non-crystalline In–Ga–Zn oxide with [In]:[Ga]:[Zn] = 1:3:6, Zn atom (bonded to 4 O; 3.15 Å from the defect) at interstitial H (charge +1; as a hydroxyl; nearest metals Zn at 2.4 Å, Zn at 2.4 Å, Zn at 2.5 Å, In at 2.8 Å and Ga at 2.8 Å) by LAK on r2SCAN geometries (remark: such values missed their lab check; a learned potential made the glass; includes a lasting rearrangement of the glass) => C_Q(⁶⁷Zn) 8.8 MHz
a-InGaZnO₄ obtained at a quenching rate of 3 K ps⁻¹, Zn atom (bonded to 5 O at 1.96 to 2.25 Å), defect-free, melt-quenched sample 6 by DFT-r2SCAN (remark: such values missed their lab check; a learned potential made the glass) => C_Q(⁶⁷Zn) 11.3 MHz, asymmetry parameter η of the electric field gradient tensor 0.77
amorphous In-Zn oxide (In:Zn = 1:3), Zn atom (bonded to 4 O; to 5 O without the defect; 2.01 Å from the defect) at an O vacancy with one H 2.4 Å away (charge -1; as H on metal; the missing O was bonded to 1 In and 3 Zn; the metals nearest to the vacant site are In at 1.7 Å, Zn at 1.8 Å, Zn at 2.0 Å, Zn at 2.3 Å and In at 3.3 Å) by HSE06 on r2SCAN geometries (remark: such values missed their lab check; a learned potential made the glass; it may ionize in a larger cell; metals trap two of the electrons, and in HSE06 such forms are almost never as stable as charge +1) => C_Q(⁶⁷Zn) -19.0 MHz
amorphous InZnO_x (In/Zn = 2/1), Zn atom (bonded to 4 O at 1.89 to 2.06 Å), defect-free, melt-quenched sample 4 by HSE06 on r2SCAN geometries (remark: such values missed their lab check; a learned potential made the glass) => C_Q(⁶⁷Zn) 25.2 MHz
non-crystalline In–Ga–Zn oxide with [In]:[Ga]:[Zn] = 1:1:2, Zn atom (bonded to 4 O; 3.08 Å from the defect) at interstitial H (charge +1; as a hydroxyl; nearest metals Ga at 2.4 Å, Zn at 2.5 Å, Ga at 2.7 Å, Zn at 2.8 Å and In at 2.9 Å) by HSE06 on r2SCAN geometries (remark: such values missed their lab check; a learned potential made the glass) => C_Q(⁶⁷Zn) 21.0 MHz
amorphous GaZnO_x (Ga/Zn = 1/2), Zn atom (bonded to 4 O; 2.58 Å from the defect) at interstitial H (charge -1; as a hydroxyl; nearest metals Zn at 2.2 Å, Zn at 2.4 Å, Zn at 2.4 Å, Zn at 2.5 Å and Zn at 2.6 Å) by DFT-r2SCAN (remark: such values missed their lab check; a learned potential made the glass; metals trap two of the electrons, and in HSE06 such forms are almost never as stable as charge +1; includes a lasting rearrangement of the glass) => C_Q(⁶⁷Zn) -18.5 MHz, asymmetry parameter η of the electric field gradient tensor 0.51
amorphous GaZnO_x (Ga/Zn = 1/5), Zn atom (bonded to 4 O; 3.44 Å from the defect) at an O vacancy with one H 2.3 Å away (charge -1; as H on metal; the missing O was bonded to 2 Ga and 1 Zn; the metals nearest to the vacant site are Ga at 1.6 Å, Ga at 1.8 Å, Zn at 2.5 Å, Zn at 2.9 Å and Zn at 3.3 Å) by LAK on r2SCAN geometries (remark: such values missed their lab check; a learned potential made the glass; metals trap two of the electrons, and in HSE06 such forms are almost never as stable as charge +1) => C_Q(⁶⁷Zn) -17.2 MHz
amorphous InZnO_x (In/Zn = 1/5), Zn atom (bonded to 4 O; to 5 O without the defect; 3.50 Å from the defect) at interstitial H (charge -1; as H on metal; nearest metals Zn at 1.7 Å, Zn at 1.7 Å, Zn at 2.6 Å, In at 2.6 Å and In at 3.3 Å) by LAK on r2SCAN geometries (remark: such values missed their lab check; a learned potential made the glass; usually not the lowest form at this charge) => C_Q(⁶⁷Zn) 19.5 MHz
non-crystalline In–Ga–Zn oxide with [In]:[Ga]:[Zn] = 2:1:2, Zn atom (bonded to 4 O; 2.38 Å from the defect) at two interstitial H from a split H2 (charge 0; as one H on metal and a hydroxyl; the metals nearest to either H are In at 1.9 Å, Zn at 2.4 Å, Zn at 2.4 Å, Zn at 2.5 Å and Zn at 2.5 Å) by LAK on r2SCAN geometries (remark: such values missed their lab check; a learned potential made the glass) => C_Q(⁶⁷Zn) 31.1 MHz
non-crystalline In–Ga–Zn oxide with [In]:[Ga]:[Zn] = 2:1:1, Zn atom (bonded to 4 O; to 5 O without the defect; 3.19 Å from the defect) at interstitial H (charge -1; as H on metal; nearest metals In at 1.8 Å, In at 1.9 Å, Zn at 2.7 Å, Zn at 3.0 Å and In at 3.2 Å) by HSE06 on r2SCAN geometries (remark: such values missed their lab check; a learned potential made the glass; usually not the lowest form at this charge) => C_Q(⁶⁷Zn) 30.5 MHz
amorphous InZnO_x (In/Zn = 1/1), Zn atom (neighbours O at 1.87, 1.95 and 2.12 Å; H at 1.71 Å; nearest metal In at 2.88 Å; 1.71 Å from the defect) at an O vacancy holding one H (charge +1; as H on metal; the missing O was bonded to 2 In and 2 Zn; nearest metals Zn at 1.9 Å, In at 2.1 Å, In at 2.2 Å, Zn at 2.3 Å and Zn at 3.0 Å) by HSE06 on r2SCAN geometries (remark: such values missed their lab check; a learned potential made the glass) => C_Q(⁶⁷Zn) -27.5 MHz, asymmetry parameter η of the electric field gradient tensor 0.56
amorphous GaZnO_x (Ga/Zn = 1/1), Zn atom (bonded to 4 O; 3.26 Å from the defect) at an O vacancy (charge 0; the missing O was bonded to 2 Ga and 1 Zn; nearest metals Ga at 1.5 Å, Ga at 1.6 Å, Zn at 2.3 Å, Zn at 3.3 Å and Ga at 3.6 Å) by HSE06 on r2SCAN geometries (remark: such values missed their lab check; a learned potential made the glass) => C_Q(⁶⁷Zn) 18.5 MHz
amorphous GaZnO_x (Ga/Zn = 2/1), Zn atom (bonded to 4 O at 1.91 to 2.09 Å) (the lower in coupling of 2 such), defect-free, melt-quenched sample 3 by DFT-r2SCAN (remark: such values missed their lab check; a learned potential made the glass) => C_Q(⁶⁷Zn) -24.7 MHz, asymmetry parameter η of the electric field gradient tensor 0.69
non-crystalline In–Ga–Zn oxide with [In]:[Ga]:[Zn] = 3:2:1, Zn atom (bonded to 4 O; 3.80 Å from the defect) at an O vacancy holding two H (charge +2; as one H on metal and a hydroxyl; the missing O was bonded to 1 In, 1 Ga and 1 Zn; nearest metals Zn at 1.9 Å, Ga at 1.9 Å, In at 2.3 Å, Ga at 3.3 Å and In at 3.7 Å) by DFT-r2SCAN (remark: such values missed their lab check; a learned potential made the glass) => C_Q(⁶⁷Zn) -18.4 MHz, asymmetry parameter η of the electric field gradient tensor 0.86
non-crystalline In–Ga–Zn oxide with [In]:[Ga]:[Zn] = 2:1:3, Zn atom (bonded to 4 O at 1.95 to 2.03 Å), defect-free, melt-quenched sample 4 by HSE06 on r2SCAN geometries (remark: such values missed their lab check; a learned potential made the glass) => C_Q(⁶⁷Zn) 23.4 MHz
non-crystalline In–Ga–Zn oxide with [In]:[Ga]:[Zn] = 5:1:3, Zn atom (bonded to 4 O; 3.05 Å from the defect) at interstitial H (charge -1; as H on metal; nearest metals Zn at 1.7 Å, Zn at 1.9 Å, In at 2.3 Å, Ga at 2.4 Å and Zn at 3.1 Å) by LAK on r2SCAN geometries (remark: such values missed their lab check; a learned potential made the glass; usually not the lowest form at this charge) => C_Q(⁶⁷Zn) -20.9 MHz
non-crystalline In–Ga–Zn oxide with [In]:[Ga]:[Zn] = 5:1:6, Zn atom (with a share of the trapped electrons; neighbours O at 1.87, 2.04 and 2.10 Å; nearest metal In at 2.52 Å; 3.88 Å from the defect) at interstitial H (charge -1; as a hydroxyl; nearest metals Zn at 2.3 Å, Zn at 2.6 Å, In at 2.7 Å, In at 2.9 Å and In at 2.9 Å) by DFT-r2SCAN (remark: such values missed their lab check; a learned potential made the glass; it may ionize in a larger cell; metals trap two of the electrons, and in HSE06 such forms are almost never as stable as charge +1; includes a lasting rearrangement of the glass) => C_Q(⁶⁷Zn) -22.8 MHz, asymmetry parameter η of the electric field gradient tensor 0.77
amorphous InZnO_x (In/Zn = 1/2), Zn atom (bonded to 4 O; 2.76 Å from the defect) at an O vacancy holding one H (charge +1; as H on metal; the missing O was bonded to 1 In and 3 Zn; nearest metals Zn at 1.9 Å, Zn at 1.9 Å, In at 2.4 Å, Zn at 2.8 Å and In at 3.0 Å) by HSE06 on r2SCAN geometries (remark: such values missed their lab check; a learned potential made the glass; includes a lasting rearrangement of the glass) => C_Q(⁶⁷Zn) 19.6 MHz
non-crystalline In–Ga–Zn oxide with [In]:[Ga]:[Zn] = 1:1:4, Zn atom (bonded to 4 O; 3.58 Å from the defect) at interstitial H (charge -1; as a hydroxyl; nearest metals Zn at 2.5 Å, Zn at 2.7 Å, Zn at 2.8 Å, Zn at 2.8 Å and Ga at 3.0 Å) by LAK on r2SCAN geometries (remark: such values missed their lab check; a learned potential made the glass; metals trap two of the electrons, and in HSE06 such forms are almost never as stable as charge +1) => C_Q(⁶⁷Zn) 23.8 MHz
non-crystalline In–Ga–Zn oxide with [In]:[Ga]:[Zn] = 1:2:1, Zn atom (bonded to 4 O; 3.91 Å from the defect) at interstitial H (charge -1; as H on metal; nearest metals Ga at 1.6 Å, Ga at 1.8 Å, Ga at 2.8 Å, In at 3.0 Å and Ga at 3.2 Å) by DFT-r2SCAN (remark: such values missed their lab check; a learned potential made the glass; usually not the lowest form at this charge) => C_Q(⁶⁷Zn) -18.0 MHz, asymmetry parameter η of the electric field gradient tensor 0.68
amorphous GaZnO_x (Ga/Zn = 5/1), Zn atom (bonded to 4 O; 3.80 Å from the defect) at an O vacancy holding one H (charge -1; as H on metal; the missing O was bonded to 3 Ga; nearest metals Ga at 1.8 Å, Ga at 1.8 Å, Ga at 2.5 Å, Ga at 3.4 Å and Ga at 3.7 Å) by LAK on r2SCAN geometries (remark: such values missed their lab check; a learned potential made the glass; metals trap two of the electrons) => C_Q(⁶⁷Zn) 50.0 MHz
non-crystalline In–Ga–Zn oxide with [In]:[Ga]:[Zn] = 1:4:1, Zn atom (bonded to 4 O; 3.14 Å from the defect) at an O vacancy (charge 0; the missing O was bonded to 3 Ga; nearest metals Ga at 1.2 Å, Ga at 1.7 Å, Ga at 3.0 Å, Zn at 3.1 Å and Ga at 3.5 Å) by LAK on r2SCAN geometries (remark: such values missed their lab check; a learned potential made the glass) => C_Q(⁶⁷Zn) -33.4 MHz
non-crystalline In–Ga–Zn oxide with [In]:[Ga]:[Zn] = 3:1:2, Zn atom (bonded to 6 O; 3.52 Å from the defect) at an O vacancy holding two H (charge 0; as two H on metals; the missing O was bonded to 1 In and 2 Zn; nearest metals Zn at 2.0 Å, In at 2.0 Å, Zn at 2.3 Å, In at 3.2 Å and Ga at 3.5 Å) by LAK on r2SCAN geometries (remark: such values missed their lab check; a learned potential made the glass) => C_Q(⁶⁷Zn) 12.2 MHz
amorphous In-Zn oxide (In:Zn = 5:1), Zn atom (bonded to 4 O; 3.61 Å from the defect) at interstitial H (charge -1; as H on metal; nearest metals In at 1.7 Å, In at 1.8 Å, In at 2.7 Å, Zn at 3.4 Å and Zn at 3.6 Å) by HSE06 on r2SCAN geometries (remark: such values missed their lab check; a learned potential made the glass; usually not the lowest form at this charge) => C_Q(⁶⁷Zn) 30.6 MHz